First-principles data

The 193Ir Mössbauer spectrum of IrCu$_4$Zn$_5$ (P4/mmm) was studied in DFT-r2SCAN, where its quadrupole splitting (Ir) equals 1.35 mm/s, its field gradient Vzz (Ir) equals 8.75 ×10²¹ V/m² and its field gradient's asymmetry (Ir) equals 0.00. Within DFT-r2SCAN, the 193Ir Mössbauer spectrum of La4IrPt (C2/c) is found to have a quadrupole splitting (Ir) of -5.44 mm/s, a field gradient Vzz (Ir) of -33.2 ×10²¹ V/m² and a field gradient's asymmetry (Ir) of 0.62.